Crystal	Case	Method	Remark	Energy with respect to the initial configuration at s = 0.27 Å [meV per 10-atom cell]	Energy with respect to the initial configuration at s = 0.54 Å [meV per 10-atom cell]	Energy with respect to the initial configuration at s = 0.8 Å [meV per 10-atom cell]	Energy with respect to the initial configuration at s = 1.05 Å [meV per 10-atom cell]	Energy with respect to the initial configuration at s = 1.34 Å [meV per 10-atom cell]
AgLaP2S6 monolayer with the CuInP2S6 prototype structure	uniform polarization reversal at fixed lattice, starting with the dipole pointing down, s is the path length over all atoms	r2SCAN+rVV10	not checked against measurements	13.1	43.9	81.0	108.8	120.4